Simulation summary

| Crystal | Symmetry | Case | Functional | Remark | Result |
|---|---|---|---|---|---|
| Ge/AlGaAs (43.75% Al) (substrate: GaAs(110)) | - | - | HSE06 + spin-orbit coupling | this method failed a lab check: barrier for electrons | conduction-band edge of the second layer above that of the first layer 0.334 eV |
| cubic CoGa(110) deposited on cubic Ag2O(110) | - | - | r2SCAN+rVV10 with HSE06 band edges | this method failed a lab check: a barrier's change between two metals on one substrate | Schottky barrier height for electrons 0.477 eV; Schottky barrier height for holes 0.554 eV |
| In0.6875Al0.3125As/In0.9375Al0.0625As0.1875P0.8125 on InP(001) | - | - | HSE06 + spin-orbit coupling | - | conduction-band edge of the second layer above that of the first layer 0.0346 eV; valence-band edge of the first layer above that of the second layer 0.268 eV; computed band gap of the first layer 1.00 eV; computed band gap of the second layer 1.31 eV |
| C2/c Ba2ZnO3(001) on I4/mmm Rb2HgO2(001) | - | - | r2SCAN+rVV10 | - | work of separation 0.551 J/m^2; d_min (film–substrate) 2.62 Å; interface dipole 2.16 eV |
| body-centered tetragonal In(101) on top of hexagonal Re(10-10), fit 4 | - | - | r2SCAN+rVV10 | - | work of separation 2.83 J/m^2; d_min (film–substrate) 2.77 Å; work function difference (film minus the substrate) -0.817 eV |
| Al3Cu2 | P-3m1 | (01-11) facet | r2SCAN | - | work function Φ 4.23 eV |
| cubic TmMg(110) on top of rhombohedral Bi2GeTe4(0001) | - | - | r2SCAN+rVV10 | - | d_min (film–substrate) 2.75 Å; interface dipole -0.436 eV |
| cubic InAs(110) on top of tetragonal HfO2(001), fit 2 | - | - | r2SCAN+rVV10 | - | work of separation 0.438 J/m^2; d_min (film–substrate) 2.23 Å; interface dipole -0.408 eV |
| rhombohedral Al2O3(0001) on top of hexagonal PbI2(0001) [4H polytype] | - | - | r2SCAN+rVV10 | - | work of separation 0.364 J/m^2; d_min (film–substrate) 2.97 Å; interface dipole 1.02 eV |
| cubic Sc3InN(110) on top of monoclinic LaTaO4(001), fit 2 | - | - | r2SCAN+rVV10 | this method failed a lab check: work of separation | work of separation 1.91 J/m^2 |
| tetragonal AgAlS2(101) deposited on cubic BaSnO3(110), fit 2 | - | - | r2SCAN+rVV10 with HSE06 band edges | - | valence-band edge of the film above that of the substrate 2.15 eV; conduction-band edge of the film above that of the substrate 2.76 eV |
| TiScAs | P4/nmm | - | r2SCAN | - | compression modulus 114 GPa |